formula & symmetry & method & net spin moment [μB/atom] \\
\hline
Sc$_2$VMoC$_4$ & R$\bar{3}$m & r2SCAN & 0.0 \\